Within r2SCAN, Al2S3 [Cc] (at 600 K) is found to have a frequency at which the normalised accumulated lattice thermal conductivity reaches 50% of 62 1/cm and a frequency at which the normalised accumulated lattice thermal conductivity reaches 90% of 156 1/cm.